First-principles data

PRhF₆ (R3̄, no. 148)
functional: PBEsol
bulk modulus B_0: 22 GPa

Ge₃SiO₈ (P2/m, no. 10)
functional: r²SCAN
bulk modulus B_0: 266 GPa

La₂Ni₂GeSi (P6̄m2, no. 187)
functional: PET-OMat-S (machine-learned potential)
bulk modulus B_0: 85 GPa

Pd₃Si₂ (P3̄m1, no. 164)
functional: PET-OMAD-S (machine-learned potential)
bulk modulus B_0: 156 GPa

In₅NP₄ (I4̄, no. 82)
functional: PBEsol
bulk modulus B_0: 76 GPa

BeGePAs (I2₁2₁2₁, no. 24)
functional: PBEsol
bulk modulus B_0: 82 GPa

Ta₆Mn₄CoPd (I4/mmm, no. 139)
functional: PBEsol
bulk modulus B_0: 243 GPa

HfZr₂TiN₄ (P6̄m2, no. 187)
functional: PBEsol
bulk modulus B_0: 270 GPa

Ni5Pd (R32)
functional: SevenNet-l3i5 (machine-learned potential)
bulk modulus B_0: 199 GPa

ZnAg₂SnTe₄ (I4̄2m, no. 121)
functional: PBEsol
bulk modulus B_0: 47 GPa

Sr₃CaPt₆Zn₂ (R3m, no. 160)
functional: PET-MAD-S 1.6 (machine-learned potential)
bulk modulus B_0: 107 GPa

Pd₉In₂Sn (P3̄m1, no. 164)
functional: HISS
bulk modulus B_0: 160 GPa

Pb₂ZnSSe₂ (P3̄m1, no. 164)
functional: PET-OMat-S (machine-learned potential)
bulk modulus B_0: 53 GPa

InAsO3 (R3m)
functional: PET-MAD-S 1.6 (machine-learned potential)
bulk modulus B_0: 90 GPa

Ti₄Rh₃Au₅ (C2/m, no. 12)
functional: PBEsol
bulk modulus B_0: 189 GPa

ZrW₂N₃ (R32, no. 155)
functional: PET-MAD-S 1.6 (machine-learned potential)
bulk modulus B_0: 302 GPa

TaW₂Ru₂ (I4/mmm, no. 139)
functional: PBEsol
bulk modulus B_0: 267 GPa

Nb₂TaVC₂ (Cm, no. 8)
functional: PET-OMat-S (machine-learned potential)
bulk modulus B_0: 215 GPa

CsRbLi₂Hg₂S₄ (Cmm2, no. 35)
functional: PET-MAD-S 1.6 (machine-learned potential)
bulk modulus B_0: 21 GPa

Mn₃Ni (Pm3̄m, no. 221)
functional: PBEsol
remark: doubtful
bulk modulus B_0: 298 GPa

V₂RhC (R3̄m, no. 166)
functional: PET-OMat-S (machine-learned potential)
bulk modulus B_0: 229 GPa

CdAlAsS (R3m, no. 160)
functional: MACE-MPA-0+D3(BJ) (machine-learned potential)
bulk modulus B_0: 66 GPa

Cs₂SrSnCl₆ (Fm3̄m, no. 225)
functional: PET-MAD-S 1.6 (machine-learned potential)
bulk modulus B_0: 23 GPa

WNi₃ (P6₃/mmc, no. 194)
functional: PBEsol
bulk modulus B_0: 268 GPa